Simulation summary

Compound	Space group	Functional	Intrinsic resistivity at 300 K [μΩ-cm]
Ho11Ni4Al9	Cmmm	r2SCAN	54.4